According to DFT-r2SCAN, H in an interstitial position in beta-trisilicon tetranitride (charge -1, Cs symmetry, local vibrational mode: the 2nd highest of 3) has a harmonic frequency ω of 1806 cm^-1 and a wavenumber ν̃ in the harmonic approximation for ²H on the defect's H site of 1317 cm^-1. According to r2SCAN+rVV10, the reaction O-H* + AlCl3 → O-AlCl2* + HCl (first ligand exchange) on amorphous SiO2 with an areal OH density of 4.1 groups/nm² (1.45 nm² surface cell) (remark: one patch of a glass that a learned potential made) has a zero-point vibrational contribution to the activation energy out of the adsorbed precursor state of -0.14 eV, a ZPE correction to the transition state energy, referenced to the separated reactants of -0.11 eV, a zero-point energy correction to the adsorption energy before reaction of 0.02 eV and a zero-point energy correction to the reaction energy from the separated reactants to the separated products of -0.11 eV. At the DFT-r2SCAN level, an O atom (bonded to 3 In and 1 Ga; 2.75 Å from the defect) at an O vacancy holding one H (charge +1; as H on metal; the missing O was bonded to 2 In, 1 Ga and 1 Zn; nearest metals Ga at 1.8 Å, In at 2.2 Å, In at 2.6 Å, Zn at 3.6 Å and Zn at 3.7 Å) in amorphous InGaZnO4 of low density (5.53 g/cm³) (remark: not checked against measurements; a learned potential made the glass; includes a lasting rearrangement of the glass; without the cell's charged background, about 0.2 eV higher per unit of positive charge; with the core hole its sign may differ) shows an initial-state O 1s core-level binding energy shift relative to the O average in the defect-free film of 0.15 eV and a ΔEB(O 1s, initial state) with respect to the same site in the defect-free cell of 0.22 eV. According to DFT-r2SCAN, V_O near the a-HfO2/a-In3GaZn2O8 interface (d = 6.6 Å from interface 2 into a-In3GaZn2O8, first shell 1 Ga / 1 In / 1 Zn, EF = EV (a-In3GaZn2O8), μ ref. O2 molecule) (remark: one site in one model; the defect moves or rebonds away from this site; a nearby site is lower; a lower state of another sort isn't counted; not checked against measurements) has a ΔHf (q = +1) of 3.19 eV. According to optB86b-vdW, a parallel bilayer of SnS2 on H-MoTe2 sliding from AbA BcA to AbA CaB stacking (atomic planes listed from the bottom, A/B/C for anions, layers strained to share one in-plane unit cell) (remark: not checked against measurements; rough, as the gap is nearly or fully closed; sensitive to the choice of valence shells) has an interlayer binding energy (in AbA BcA stacking) of 23.79 meV/Å², a sliding barrier (out of AbA BcA stacking) of 37.27 meV per unit cell, a sliding barrier per area (out of AbA BcA stacking) of 3.344 meV/Å², a sliding energy barrier from AbA CaB stacking of 5.21 meV per unit cell and a peak interlayer shear stress (out of AbA BcA stacking) of 635 MPa. According to DFT-r2SCAN, Ag in an interstitial position in cubic CoSi2 (cobalt disilicide) (space group #225) (remark: not checked against measurements; may not be converged with the cell's size) has a formation energy relative to the most stable Ag site in the extreme Co-rich limit, where a native defect has zero formation energy of 0.82 eV, a formation energy relative to the most stable Ag site in the extreme Si-rich limit, where a native defect has zero formation energy of 1.75 eV and a formation energy relative to the most stable Ag site, at the midpoint of the chemical potential range of 1.28 eV. According to RPBE-D3//r2SCAN+rVV10, SiHCl3 on 4H-SiC(0001) terminated by one OH group per surface Si atom (1.02 intact molecules per nm²) (remark: not checked against measurements; an idealized termination) has an E_ads (negative for stable adsorption) of -0.33 eV. At the r2SCAN+rVV10 level, a top Zr atom (originally bonded to 6 F) carrying 4 NH2 (the surface has 4 F fewer) on β-ZrF4(100) surface (1.54 nm² surface cell) (remark: a state may be metastable) shows an atoms-in-molecules (AIM) Bader charge of Zr of 2.66 e, a total Bader charge of the ligands of -2.23 e, an outward relaxation of the Zr atom of 0.08 angstrom, a smallest bond length linking the zirconium atom to the surface of 2.10 angstrom and a no. of Zr-surface bonds left of 2. At the rev-vdW-DF2 level, CH3CH2CH on Mo(110) (remark: this method missed its lab check) shows an energy of formation from CH4(g) and H2(g) of 1.27 eV. At the DFT-PBEsol level, Ga0.75Sc0.25N:Y (4.17 cat%), layered hexagonal structure with the layers fixed flat (0 GPa, Ga34Sc12Y2N48 quasirandom supercell, single configuration) (remark: not checked against measurements) shows a unit-cell edge length a of 3.446 angstrom and a c-axis length of 4.582 angstrom. According to r2SCAN-D4/SMD//B3LYP-D4 with no outer waters, the reaction of [Co(H2O)6]³⁺ with H3SiO4⁻ in water to give [Co(H3SiO4)(H2O)5]²⁺ and H2O (ligand, in any protonation state: silicate) (remark: the same calculation in ωB97M-V/SMD missed its lab check; the method's mean absolute error on like measurements is 8.8 log units) has a decadic logarithm of the complexation constant at 25 °C of 21.9. According to r2SCAN+rVV10//rev-vdW-DF2, c-CCHCHCHCH/Rh(211) (remark: the same calculation in rev-vdW-DF2 missed its lab check; the slab's lower magnetic state isn't used) has an energy of formation from CH4(g) and H2(g) of 4.54 eV. At the LDA on r2SCAN+rVV10 geometries level, a vacancy of Al at the 180° domain wall on (10-10) in wurtzite AlN (the zigzag inversion boundary IDB*, charge -3, one defect per 185 Å² of wall, wall moving held flat) (remark: not checked against measurements; uncorrected for its images' field, which can attract the wall) shows an energy barrier for the domain wall to step through the defect in the easier direction of 3.899 eV, a harder-direction activation barrier for a domain-wall step across the defect of 4.917 eV, an overall barrier to wall passage through the defect, lower-barrier direction of 6.499 eV and an overall energy barrier for the domain wall to pass the defect, harder direction of 6.499 eV. At the DFT-PBEsol level, perovskite SrTiO3 with 1 Zr for Ti in 4 formula units ((110) film clamped to the lattice of SrRuO3, space group P1, pseudocubic axes a ≤ b) (remark: not checked against measurements; for one orientation of the dopants; the cell is polar, so this may be a frozen ferroelectric's response; omits the quantum motion that keeps real SrTiO3 non-polar; includes local shifts around the defects) shows an ionic contribution to the polarization based on formal charges of 13.6 μC cm⁻². According to PBEsol on r2SCAN geometries, slip by 1/2[11-1] on (112) in RhAl (space group Pm-3m) (remark: not checked against measurements) has a generalized stacking fault energy (GSFE) at the end of the slip path, relaxed only normal to the fault plane of 1514 mJ/m². According to HSE06 ΔSCF, an As atom (bonded to 1 H at 1.52 Å, 1 Ga at 2.49 Å, 1 Al at 2.57 Å and 1 In at 2.79 Å; 1.0 Å into the In0.5Ga0.5As from the interface) in a stack of Al2O3 on As-terminated In0.5Ga0.5As(001) (remark: atoms' shifts narrowly missed their lab check; one small model of the interface; the alloy is an ordered stand-in) has an As 3d binding energy shift relative to the average inside the In0.5Ga0.5As layer of 0.81 eV.